Computed values

Nb2Se3 (No. 11) (+1.2% biaxial strain in the (100) plane) was studied in r²SCAN, where its N(E) within ~0.2 eV of EF equals 0.475 states/eV per atom, its energy relative to the unstrained structure equals 2.692 meV/atom and its half-trace of the in-plane stress tensor (compression negative) equals 1.714 GPa. Within MS1, MnNi6Sn (No. 123) is found to have a N(E) within ~0.2 eV of EF of 0.497 states/eV per atom, a spin polarization near the Fermi level of -21.74 % and a largest single-site spin moment (m_max) of 3.624 Bohr magnetons. cubic BaZrO3 (No. 221) (-2% biaxial strain in the (110) plane) was studied in rigid-ion Morse (force field), where its energy relative to the unstrained structure equals 13.39 meV/atom and its half-trace of the in-plane stress tensor (compression negative) equals -7.520 GPa. Within WC, Ga3NP2 (No. 156) is found to have an average volume per atom of 17.5 Å³ per atom.